First-principles data

With MACE-MPA-0 (machine-learned potential), we obtain for hexagonal AuCu2Hf3Zn3 [P-62m] (remark: doubtful: it relaxed to a cell whose proportions differ from the given one's by over 8%; without LO-TO splitting) a highest-frequency Γ mode without LO–TO splitting of 198 1/cm.
With r²SCAN, we obtain for hexagonal CeNiPb [P63/mmc] (remark: without LO-TO splitting) a highest-frequency Γ mode without LO–TO splitting of 187 1/cm.
Calculations on Ti2Pb3 [Fdd2] with PET-OMat-S (machine-learned potential) (remark: without LO-TO splitting) yield a highest-frequency Γ mode without LO–TO splitting of 210 1/cm.
Calculations on orthorhombic CH3BrClF [Pnma] with PET-MAD-S 1.6+D3(BJ) (machine-learned potential) (remark: without LO-TO splitting) yield a highest-frequency Γ mode without LO–TO splitting of 3194 1/cm.